DFT results

hydroxylated wurtzite ZnO(10-10), with 3.0 terminal OH, 3.0 bridging OH and 3.0 H2O per nm², reaction O-H* + InMe3 → O-InMe2* + CH4 (first ligand exchange), 1.34 nm² cell by RPBE//r2SCAN+rVV10 (remark: not checked against measurements; other bonds change too) → precursor-state adsorption energy before reaction (negative = bound) 0.16 eV
4H-SiC(0001) surface with each topmost Si atom terminated by one H atom, etch step (*C)3Si• + SF6(g) → (*C)3SiF + SF5(g) (the dangling bond taking F from SF6), simulation cell of 0.98 nm² by RPBE//r2SCAN+rVV10 (remark: not checked against measurements; on the hexagonally stacked one of this polytype's two terraces) → adsorption energy of the pre-reaction complex (negative if exothermic) -0.01 eV, energy of the separated products relative to the separated reactants -2.41 eV, ΔE_rxn from isolated reactants to adsorbed products (before desorption) -2.43 eV, desorption energy of the gas-phase product 0.02 eV